Calculated properties

1. Rh2O3 [R-3c], +2% biaxial strain in the (0001) plane: PET-OMat-S (machine-learned potential) volume 11.0 Å³ per atom
2. Cu2InGaTe4 [I-4]: PBEsol volume 28.2 Å³ per atom